First-principles data

| Compound | Method | Shortest distance to an Ir atom at the transition state of the lowest-barrier hop [Å] | Adatom height at the transition state of the easiest hop, relative to the clean surface's outermost atom [Å] | q_Bader at the saddle point of the easiest hop [e] | Absolute value of the Hirshfeld-projected spin moment on the adatom, easiest-hop TS [Bohr magnetons] |
|---|---|---|---|---|---|
| one Mn adatom on the Ir(111) surface biaxially compressed by 1.5% | r2SCAN+rVV10 | 2.46 | 2.05 | 0.83 | 4.51 |